Computed values

B3LYP-D4/C-PCM with 12 explicit outer waters run on aqueous [Pt(C5H7O2)(OH)(H2O)], square planar, singlet, ligand bound by 2 carbonyl O; ligand, in any protonation state: acetylacetonate finished: average Pt–O_carbonyl distance = 2.006 Å, Pt–O(H) bond length (avg.) = 2.011 Å, average platinum–water bond length = 2.070 Å, number of H-bonds donated to outer-shell waters = 3, H-bond count with outer waters (solute as acceptor) = 5